DFT results

monoclinic aluminum niobate by r2SCAN meta-GGA → net magnetic moment 0.00 μB/atom
Gd2Zr2O7 (space group Fd-3m) by r²SCAN+rVV10 → net magnetic moment 0.00 μB/atom
CeRhGa3 (space group Cmcm) by r2SCAN meta-GGA → net magnetic moment 0.00 μB/atom
Sr7Cu8ZnO16 (space group Cm) by r²SCAN+U → net magnetic moment 0.00 μB/atom
Hf2MoIn (space group P4/mmm) by r²SCAN+rVV10 → net magnetic moment 0.00 μB/atom
Ag8Se (space group I4/mmm) by HSE06 hybrid DFT → net magnetic moment 0.00 μB/atom
MnCo2Ga3 (space group P-3m1) by r2SCAN meta-GGA → net magnetic moment 0.83 μB/atom
NdIrSi3 (space group I4mm) by r2SCAN meta-GGA (remark: 4f moments left out) → net magnetic moment 0.00 μB/atom
In7Sb24AsS48 (space group Cm) by r²SCAN+rVV10 → net magnetic moment 0.00 μB/atom
CsPrSe2 (space group R-3m) by r²SCAN+rVV10 (remark: 4f moments left out) → net magnetic moment 0.00 μB/atom
rock-salt LuBi (space group Fm-3m) by r²SCANh → net magnetic moment 0.00 μB/atom
HfMoAl (space group Imma) by r2SCAN meta-GGA → net magnetic moment 0.00 μB/atom